Simulation summary

## O vacancy with added S near the amorphous ZrO₂/amorphous Al₂O₃ interface, z = 0.1 Å into amorphous Al₂O₃, with z = 0 at interface 1
HISS results
remark: one site in one model; a metastable level in HSE06; the same calculation in HSE06 missed its lab check
(+2/+1) charge transition level above the VBM of amorphous ZrO₂: 3.01 eV
(+1/0) charge transition level above the VBM of amorphous ZrO₂: 2.38 eV